DFT results

regular network Zn-O bond near the interface of a-InGaZn4O7 with an a-HfO2 overlayer, 1.9 Å into the amorphous InGaZn4O7 from interface 2, total charge 0, reaction: Zn-O + H2 → Zn-H + H-O by RPBE + transition-state theory with a kT/h prefactor (remark: one path at one site in one model; may include a change elsewhere in the stack; not checked against measurements) → log10 of the ZPE-corrected forward rate constant in s⁻¹ at 125 °C 3.5, log10 of the ZPE-corrected forward rate constant in s⁻¹ at 400 °C 7.6
isolated Cu adatom at an Sn-alloyed A-type step edge on Cu(111) (Sn in alternate edge sites) by r2SCAN+rVV10 (remark: the adatom is metastable, as it's lower once it enters or rearranges the surface; the added element's arrangement is assumed) → E(step foot) − E(terrace) -0.663 eV
cyclo[CH(O)CHCHCHCH]_ads → Cp_ads + O_ads on the (10-11) facet of Ru by RPBE//rev-vdW-DF2 (remark: not checked against measurements) → surface reaction energy ΔE, each adsorbate in its own cell -1.20 eV
cubic strontium titanium trioxide, Y at the Sr position by DD-RSH-CAM (remark: this method missed its lab check) → (+/0) defect level above the top of the valence band 3.98 eV, (+/0) defect level below the bottom of the conduction band 0.29 eV
α-cristobalite SiO2(101) with a single-silanol density of 4.9 nm⁻², band of the Si-O stretch of OH bonded to Si (mixed with the bend of OH bonded to Si; motion of the slab's own bonds; 4 modes per cell) at the reacting site before the step O-H* + HfCp(NMe2)3 → O-Hf(C5H5)(NMe2)2* + HNMe2, 1.6 nm² cell by r2SCAN+rVV10 (remark: such values missed their lab check in r2SCAN+rVV10) → lowest harmonic frequency in the band 890 cm^-1, harmonic vibrational frequency of the band's highest mode 923 cm^-1, band position in the harmonic approximation with the electric vector perpendicular to the surface 920 cm^-1, harmonic wavenumber for an electric field parallel to the surface 905 cm^-1
alpha-Al2O3 in R-3c, N on O's site next to a vacancy of Al, charge -3, spin 1/2, about C1 symmetry, nucleus: Al with 1 N at 1.83 Å and 5 O at 1.86 to 1.99 Å, 1.83 Å from the atom with the most spin by HSE06 (remark: the isotropic part lacks core polarization) → a_iso(²⁷Al) -33.9 MHz, axial part b of the aluminum-27 hyperfine interaction (A∥ = A_iso + 2b) 1.68 MHz
titanium disilicide in Fddd, freestanding (111) thin film (t = 0.5 nm), with a the shortest axis and c the longest, 8 atomic layers, both faces Si-terminated and cut 0.28 Å above the next Si layer, 300 K, current along [1-10] by r2SCAN (remark: not checked against measurements; partly reconstructed from the ideal cut) → ballistic electrical conductance per unit width with a rigid -0.2 eV shift of the Fermi level 2.29 G₀/nm, ballistic electrical conductance per unit width with a rigid -0.1 eV shift of the Fermi level 2.38 G₀/nm, ballistic electrical conductance per unit width with a rigid +0.1 eV shift of the Fermi level 1.84 G₀/nm, ballistic electrical conductance per unit width with a rigid +0.2 eV shift of the Fermi level 1.64 G₀/nm
an isolated pair of neutral Zn and Pt atoms, lowest electronic state found, the interaction energy over the bare nuclei's repulsion by scalar-relativistic r2SCAN (remark: not checked against measurements; lacks spin-orbit coupling, which matters here) → Coulomb screening function at an internuclear distance of 1 Å 0.00518, Coulomb screening function at an internuclear distance of 1.1 Å 0.00357, Coulomb screening function at an internuclear distance of 1.2 Å 0.00244, Coulomb screening function at an internuclear distance of 1.3 Å 0.00165, Coulomb screening function at an internuclear distance of 1.4 Å 0.00109, Coulomb screening function at an internuclear distance of 1.5 Å 0.000693